We ran r²SCAN+D3(BJ) on KRb3Se2Br6Cl6 in R3m (remark: doubtful: the cell and its end members may not have kept one structure) and found that its mixing energy relative to K2SeBr3Cl3 and Rb2SeBr3Cl3 in the R-3m structure is 0.411 meV per atom.